1. TiNb2Te6 in P-31m, #162: r2SCAN+rVV10 volume 27 Å³ per atom
2. chalcopyrite Ga0.5Al0.5As in I-42d, #122: HSEsol (remark: without LO-TO splitting) top optical phonon 373 cm⁻¹
3. MgCdIn2 in P4/mmm: G₀W₀@r2SCAN lifetime of electrons at 2 eV by G0W0 12.6 fs, inelastic mean free path of electrons at 2 eV by G0W0 19.5 nm, inelastic mean free path of electrons at 5 eV by G0W0 4.0 nm, lifetime of holes at 2 eV by G0W0 9.4 fs, inelastic mean free path of holes at 2 eV by G0W0 13.4 nm
4. MnZrF6 in R-3, #148: PBEsol+U (remark: relaxed again into space group Fm-3m, with a volume 22% larger than its try's) electronic permittivity 2.15, lowest optical vibration 20 cm⁻¹